Computed values

1. amorphous InGaZnO4, O atom (bonded to 3 In and 1 Zn; 3.62 Å from the defect) at interstitial H (charge +1; as a hydroxyl; nearest metals Ga at 2.3 Å, In at 2.7 Å, In at 2.8 Å, Ga at 2.8 Å and In at 3.0 Å): LAK on r2SCAN geometries (remark: such values missed their lab check; a learned potential made the glass; the sign means little, as η is near 1) ¹⁷O quadrupole coupling C_Q (eQV_zz/h) 1.80 MHz